Simulation summary

According to DD-PBE0 on HSE06 geometries, a C–Zn defect pair (C_Al–Zn_Al) in alpha-Al₂O₃ (charge +2, spin 1, about C1 symmetry, nucleus: O with 2 Al at 1.86 to 1.90 Å and 1 Zn at 1.96 Å, with the most spin) has a Fermi contact hyperfine coupling a_iso of ¹⁷O of -30.2 MHz, an A_dip(¹⁷O) (A∥ = A_iso + 2A_dip) of -63.3 MHz, a nuclear quadrupole coupling constant of ¹⁷O of -13.8 MHz and a spin density integrated over the atom's Voronoi cell of 0.831 electrons.